- elementary step *CH₃NC → *CH₂NC + *H over Sc/Si-terminated ScSi(010) (lattice parameters ordered c < a < b): rev-vdW-DF2 (remark: not checked against measurements) reaction energy (each species adsorbed separately) 0.35 eV
- scission of surface-bound CH₂CNCH₂ into surface-bound CH₂CN and CH₂ on Cu(111): optB88-vdW//rev-vdW-DF2 (remark: not checked against measurements) reaction energy (each species adsorbed separately) 0.67 eV
- Si(001)-(2×1), otherwise clean, 1 subsurface P atom under the site, reaction Cl* + H* → HCl(g) (recombinative desorption) at the two atoms of one dimer (Si-Cl and Si-H), periodic surface cell, 2.36 nm²: RPBE//r²SCAN+rVV10 (remark: not checked against measurements) reaction energy (to the separated products) 2.31 eV
- AlH₂Cl* dissociation to AlHCl* + H* at the (111) surface of iridium: r²SCAN+rVV10//rev-vdW-DF2 (remark: this method puts whole depositions too far uphill; a bond is so stretched that an adsorbate may be little more than its pieces) reaction energy (each species adsorbed separately) 0.09 eV
- dissociation of adsorbed CH₃C(CH)OH into adsorbed CH₃C(CH)O and H on the Al/Rh-terminated RhAl(110) surface: RPBE//rev-vdW-DF2 (remark: not checked against measurements) reaction energy (each species adsorbed separately) -0.59 eV
- the reaction AlH3(N(CH3)3)* → AlH3* + N(CH3)3* on Ru(0001): optB88-vdW//rev-vdW-DF2 (remark: this method puts whole depositions too far uphill) reaction energy (each species adsorbed separately) 0.52 eV
- the reaction CoCp(CO)2* → CoCp(CO)* + CO* on Al/Co-terminated CoAl(110): RPBE//rev-vdW-DF2 (remark: this method puts whole depositions too far uphill; the program warned about an electronic state) reaction energy (each species adsorbed separately) -0.81 eV
- *CH₃C(CH₂)(CH₃)N → *CH₃C(CH₃)N + *CH₂ on the Si-terminated (101̄2) facet of TaSi₂: RPBE//rev-vdW-DF2 (remark: not checked against measurements; the surface itself rearranges) reaction energy (each species adsorbed separately) 0.13 eV
- reaction Ti(N(CH3)2)2(C2H5)Cl* → Ti(N(CH3)2)2Cl* + C2H5* on Al-terminated Al3Ti(110): rev-vdW-DF2 (remark: this method puts whole depositions too far uphill) reaction energy (each species adsorbed separately) -0.20 eV
- dissociation of adsorbed AlFI₃ into adsorbed AlFI₂ and I on the Al/Ir-terminated IrAl(110) surface: RPBE//rev-vdW-DF2 (remark: this method puts whole depositions too far uphill; a bond is so stretched that an adsorbate may be little more than its pieces) reaction energy (each species adsorbed separately) -0.55 eV
- amorphous SiO2 with 4.1 OH per nm², reaction [C4H7O2]* + Ru(EtCp)2 → EtCp* + [C4H7O2]Ru(EtCp) (Ru(EtCp)2 = bis(ethylcyclopentadienyl)ruthenium) at a full inhibitor layer of butanoic acid (bound by nPrCOOH + OH* → C4H7O2* + H2O; 3.4 per nm²), 1.45 nm² cell: rev-vdW-DF2//r²SCAN+rVV10 (remark: not checked against measurements; one patch of a glass that a learned potential made; the separated products may be too high; the slab has a lower form) reaction energy (from the separated reactants to the separated products) 3.06 eV
- the reaction (Cp)* → cyclo[CCHCHCHCH]* + H* on Si-terminated CoSi2(111) precovered with 2.0 Co(Cp) per nm², 1.49 nm² cell: RPBE//rev-vdW-DF2 (remark: not checked against measurements) reaction energy (each species adsorbed separately) 0.00 eV
- CH₃OH* dissociation to CH₃O* + H* at the (110) surface of tungsten: r²SCAN+rVV10//rev-vdW-DF2 (remark: not checked against measurements) reaction energy (each species adsorbed separately) -1.67 eV
- the reaction Mo(CH2CHCH2)Cp(CO)2* → MoCp(CO)2* + CH2CHCH2* on Mo(110): rev-vdW-DF2 (remark: this method puts whole depositions too far uphill) reaction energy (each species adsorbed separately) -1.34 eV
- reaction Rh(acac)(cod)* → Rh(acac)* + cod* on Rh(111), acac: acetylacetonate, cod: 1,5-cyclooctadiene: RPBE//rev-vdW-DF2 (remark: this method puts whole depositions too far uphill) reaction energy (each species adsorbed separately) 0.79 eV
- Si(111) with a single hydrogen atom chemisorbed on each first-layer silicon atom, etch step (*Si)3Si• + BCl3(g) → (*Si)3SiCl + BCl2(g) (the dangling bond taking Cl from BCl3), supercell cross-section 1.15 nm²: r²SCAN+rVV10 (remark: not checked against measurements) reaction energy (from the separated reactants to the separated products) 0.74 eV, reaction energy (from the separated reactants to the adsorbed products, before desorption) 0.52 eV, desorption energy of the gaseous product 0.23 eV
- amorphous MoO₃ with 4.1 × 10¹⁴ OH/cm² (model of Mo native oxide), reaction O-H* + MoO2Cl2 → O-MoO2Cl* + HCl at a full inhibitor layer of aniline (bound by aniline + OH* → C6H6N* + H2O; 2.7 per nm²), less one molecule per cell,, simulation cell cross-section 1.46 nm²: rev-vdW-DF2//r²SCAN+rVV10 (remark: not checked against measurements; a structure isn't fully relaxed; one patch of a glass that a learned potential made) reaction energy (from the separated reactants to the adsorbed products) -0.49 eV
- 4H-SiC(0001) slab with every top-layer silicon atom terminated by one hydrogen atom, reaction Si-H* + Ru(EtCp)2 → Si-Ru(EtCp)* + EtCpH (Ru(EtCp)2 = bis(ethylcyclopentadienyl)ruthenium), simulation cell cross-section 0.98 nm²: rev-vdW-DF2//r²SCAN+rVV10 (remark: not checked against measurements; on the hexagonally stacked one of this polytype's two terraces) reaction energy (from the separated reactants to the separated products) 1.48 eV
- CNH_ad → CN_ad + H_ad on TiSi₂(021) (C49 phase, Si termination, axes b > c > a): RPBE//rev-vdW-DF2 (remark: not checked against measurements) reaction energy (each species adsorbed separately) -0.06 eV
- *AlHI → *AlI + *H on Al₃Ta(110) (Al-terminated): rev-vdW-DF2 (remark: this method puts whole depositions too far uphill; the surface itself rearranges) reaction energy (each species adsorbed separately) 0.54 eV
- *CH₃O → *HCHO + *H on NiSi₂(111) (Si-terminated): rev-vdW-DF2 (remark: not checked against measurements) reaction energy (each species adsorbed separately) 0.73 eV
- decomposition of MoO(OH)* to MoO* + OH* on the Si-terminated (101̄1) facet of hexagonal-phase MoSi₂: r²SCAN+rVV10//rev-vdW-DF2 (remark: this method puts whole depositions too far uphill) reaction energy (each species adsorbed separately) 0.24 eV
- the reaction C2H4* → 2 CH2* on Si-terminated PtSi(011) (axes b < a < c): rev-vdW-DF2 (remark: not checked against measurements) reaction energy (each species adsorbed separately) 1.33 eV
- dissociation of Si(CH₃)₂(OC(CH₃)(CHC(CH₃)(O)))* into acac* and Si(CH₃)₂* on the Ni(111) surface, acac: acetylacetonate: r²SCAN+rVV10//rev-vdW-DF2 (remark: not checked against measurements) reaction energy (each species adsorbed separately) 0.17 eV
- amorphous SiO₂ with one OH group per six Si atoms (Si₃₆O₇₅H₆ model), reaction Si-O + HF → Si-F + H-O of one molecule with one Si-O bond, breaking one 1.64 Å bond, chosen for its low saddle-point energy, between an attacked Si with 4 O ligands and a leaving O linking 2 Si at an angle of 120°: PBE0-D3(BJ) on r²SCAN+rVV10 geometries (remark: the same calculation in r2SCAN+rVV10 missed its lab check on reaction energies; the glass is a bond-switching model; counted from a lower form of the glass) reaction energy (from the free gas and the empty glass, negative if favourable) -0.57 eV
- clean (101) surface of anatase TiO₂, etch step *TiCl + HCl(g) → *TiCl-Cl + H (on 1 O) (HCl splitting its H-Cl bond; once the site has reacted with 1 HCl), 1.16 nm^2 surface supercell: r²SCAN+rVV10 (remark: not checked against measurements; other bonds change too; the product isn't quite the equation's) reaction energy (from the separated reactants to the product) -1.13 eV
- clean Si(001)-2×1, strained by +3.0% in its plane, with its top layer of As, reaction 2 As (top layer) → As2(g) + a dimer vacancy (desorption of a group V dimer) at the two atoms of one dimer (bare As and bare As), periodic surface cell, 2.51 nm²: r²SCAN+rVV10 (remark: not checked against measurements; for the first to leave a perfect terrace) reaction energy (to the separated products) 6.16 eV
- dissociation of adsorbed Ti(NH)F into adsorbed Ti(NH) and F on the N/Ti-terminated TiN(100) surface: RPBE//rev-vdW-DF2 (remark: this method puts whole depositions too far uphill) reaction energy (each species adsorbed separately) 1.32 eV
- amorphous Si₃N₄ with surface densities of 4.3 NH₂ and 4.3 NH per nm², reaction WCl5 → WCl5* (in which the surface's Si-N bond parts), simulation cell cross-section 1.16 nm²: HSE06-D3(BJ)//r²SCAN+rVV10 (remark: not checked against measurements; its edge-sharing tetrahedra may be unusually reactive; one patch of a glass that a learned potential made; the slab has a lower form) reaction energy (from the separated reactants to the adsorbed products) -1.89 eV
- Ti(N(CH₃)₂)2Cl₂* + AlH(CH₃)₂* → Ti(N(CH₃)₂)2Cl* + AlH(CH₃)₂Cl* on the Al-terminated γ-TiAl(110) surface: rev-vdW-DF2 (remark: this method puts whole depositions too far uphill; a bond is so stretched that an adsorbate may be little more than its pieces) reaction energy (each species adsorbed separately) 0.14 eV
- reaction Ta(N(CH3)2)2(NH3)* → Ta(N(CH3)2)2(NH2)* + H* on N-terminated ε-TaN(10-11): optB88-vdW//rev-vdW-DF2 (remark: this method puts whole depositions too far uphill) reaction energy (each species adsorbed separately) -1.26 eV
- H-covered Ge(001)-2×1, with its top layer of Si, reaction H* + H* → H2(g) (recombinative desorption) with one atom from each of two neighbouring top atoms that aren't dimerised (SiH-H and SiH-H), 2.56 nm² cell: rev-vdW-DF2//r²SCAN+rVV10 (remark: not checked against measurements) reaction energy (to the separated products) 0.18 eV, reaction energy (to the adsorbed products, before desorption) 0.16 eV, desorption energy of the gaseous product 0.02 eV